r2SCAN meta-GGA gives Mn2Fe5GaN8 (space group I4/mmm) a maximum local magnetic moment of 3.67 μB, a net magnetization of 0.23 T, a modulus of the electron spin polarization P(E_F) of 58 % and an energy of the lowest non-ferromagnetic order relative to the ferromagnetic state of -77 meV per magnetic atom.